Calculated properties

Compound; Space group; Method; Heat of formation [eV/atom]
V5MoRh2; Amm2; DFT (r2SCAN); -0.3
KAg2SnBr8; P-1; r²SCAN+rVV10; -0.8
Ta3Mo2; I4/mmm; DFT (r2SCAN); -0.2
CoThBr; P-3m1; r²SCAN+rVV10; -0.9
PrCd; Pm-3m; DFT (r2SCAN); -0.4
Na2Al2TeS3; C2; r²SCAN+rVV10; -1.2
Rh2PtGe4; C2/m; DFT (r2SCAN); -0.4
Sr3CeTh2As6; C2/m; r²SCAN+rVV10; -1.6